tetragonal copper gallium aluminum telluride Cu₂GaAlTe₄ (No. 82) by a search for surface states (r2SCAN) (remark: may differ on a face or cut of like energy) => calculated extent of unoccupied surface states into the band gap 0.01 eV, calculated band gap narrowing due to occupied surface states 0.00 eV, calculated combined extension of occupied and unoccupied surface states into the gap 0.01 eV
orthorhombic cadmium beryllium sulfide CdBeS₂ (No. 33) by a search for surface states (r2SCAN) (remark: may differ on a face or cut of like energy) => calculated extent of unoccupied surface states into the band gap 0.00 eV, calculated band gap narrowing due to occupied surface states 0.00 eV, calculated combined extension of occupied and unoccupied surface states into the gap 0.00 eV
La2Zr2O7 (Fd-3m) by a search for surface states (r2SCAN) (remark: a learned potential puts a cut that couldn't be used 0.40 J/m² lower) => calculated extent of unoccupied surface states into the band gap 1.39 eV, calculated band gap narrowing due to occupied surface states 0.77 eV, calculated combined extension of occupied and unoccupied surface states into the gap 2.16 eV
rhombohedral CaSn(BO₃)₂ (No. 148) by a search for surface states (r2SCAN) (remark: may differ on a face or cut of like energy) => calculated extent of unoccupied surface states into the band gap 0.23 eV, calculated band gap narrowing due to occupied surface states 0.33 eV, calculated combined extension of occupied and unoccupied surface states into the gap 0.56 eV
zinc-blende BeTe by a search for surface states (r2SCAN+rVV10) => calculated extent of unoccupied surface states into the band gap 0.35 eV, calculated band gap narrowing due to occupied surface states 0.00 eV, calculated combined extension of occupied and unoccupied surface states into the gap 0.35 eV
GaAl2P3 (Cc) by a search for surface states (r2SCAN) (remark: may differ on a face or cut of like energy) => calculated extent of unoccupied surface states into the band gap 0.52 eV, calculated band gap narrowing due to occupied surface states 0.00 eV, calculated combined extension of occupied and unoccupied surface states into the gap 0.52 eV
tetragonal AgIn₂AsTe₂ (No. 119) by a search for surface states (r2SCAN+rVV10) (remark: a narrow gap among heavy atoms, without spin-orbit coupling) => calculated extent of unoccupied surface states into the band gap 0.00 eV, calculated band gap narrowing due to occupied surface states 0.00 eV, calculated combined extension of occupied and unoccupied surface states into the gap 0.00 eV
BaTaO2N (P4/mmm) by a search for surface states (r2SCAN) (remark: the crystal distorts in a learned potential) => calculated extent of unoccupied surface states into the band gap 0.00 eV, calculated band gap narrowing due to occupied surface states 0.00 eV, calculated combined extension of occupied and unoccupied surface states into the gap 0.00 eV
orthorhombic SrAg₂SiS₄ (No. 23) by a search for surface states (r2SCAN+rVV10) (remark: may differ on a face or cut of like energy) => calculated extent of unoccupied surface states into the band gap 0.02 eV, calculated band gap narrowing due to occupied surface states 0.00 eV, calculated combined extension of occupied and unoccupied surface states into the gap 0.02 eV
triclinic gallium aluminum oxide Ga₇AlO₁₂ (No. 2) by a search for surface states (r2SCAN) => calculated extent of unoccupied surface states into the band gap 0.11 eV, calculated band gap narrowing due to occupied surface states 0.00 eV, calculated combined extension of occupied and unoccupied surface states into the gap 0.11 eV
tetragonal Ga₂GeTe (No. 122) by a search for surface states (r2SCAN) (remark: may differ on a face or cut of like energy) => calculated extent of unoccupied surface states into the band gap 0.00 eV, calculated band gap narrowing due to occupied surface states 0.00 eV, calculated combined extension of occupied and unoccupied surface states into the gap 0.00 eV
trigonal zinc hafnium nitride ZnHfN₂ (No. 156) by a search for surface states (r2SCAN) => calculated extent of unoccupied surface states into the band gap 0.24 eV, calculated band gap narrowing due to occupied surface states 0.00 eV, calculated combined extension of occupied and unoccupied surface states into the gap 0.24 eV
CuAu-ordered InGaP₂ (No. 115) by a search for surface states (r2SCAN) (remark: may differ on a face or cut of like energy) => calculated extent of unoccupied surface states into the band gap 0.22 eV, calculated band gap narrowing due to occupied surface states 0.02 eV, calculated combined extension of occupied and unoccupied surface states into the gap 0.24 eV
Ruddlesden–Popper Sr₃Ti₂O₇ by a search for surface states (r2SCAN) => calculated extent of unoccupied surface states into the band gap 0.05 eV, calculated band gap narrowing due to occupied surface states 0.00 eV, calculated combined extension of occupied and unoccupied surface states into the gap 0.05 eV
tetragonal GeTe₂ (No. 122) by a search for surface states (r2SCAN+rVV10) (remark: a narrow gap among heavy atoms, without spin-orbit coupling) => calculated extent of unoccupied surface states into the band gap 0.00 eV, calculated band gap narrowing due to occupied surface states 0.00 eV, calculated combined extension of occupied and unoccupied surface states into the gap 0.00 eV
trigonal Sr₃Al₃Ge₂SbO₁₄ (No. 150) by a search for surface states (r2SCAN) => calculated extent of unoccupied surface states into the band gap 0.00 eV, calculated band gap narrowing due to occupied surface states 1.20 eV, calculated combined extension of occupied and unoccupied surface states into the gap 1.20 eV